DFT results

CCSD(T)//ωB97X-D3(BJ) run on gaseous SiHMeCl2, name: dichloro(methyl)silane (remark: not checked against measurements) finished: first vertical ionization energy = 11.38 eV, adiabatic ionization energy = 10.63 eV
RPBE//rev-vdW-DF2 run on CH3CCHC(CH2)O adsorbate on the Ni/Si-terminated NiSi(111) facet (remark: the same calculation in rev-vdW-DF2 missed its lab check) finished: ΔE_form with CH4, H2O and H2 gases as the energy reference = 6.09 eV
rev-vdW-DF2 run on crystalline In(acac)3, molecular crystal, sp. gr. P21/c, Z(primitive) = 4, assumed isotypic with the Cr analogue finished: average In–O bond length = 2.162 Å, shortest O···H contact between neighbouring molecules = 2.29 Å, shortest C···H contact between neighbouring molecules = 2.72 Å, shortest intermolecular d(H···H) = 2.21 Å, shortest In···C contact between neighbouring molecules = 4.33 Å
binary-encounter-Bethe (BEB) theory on Hartree-Fock orbitals with an ωB97M-V threshold run on gaseous NbBr3, name: niobium tribromide (remark: not checked against measurements; Hartree-Fock's electronic state may differ from DFT's) finished: peak electron-impact TICS = 15.7 Å², electron energy E_max at peak ionization cross section = 64 eV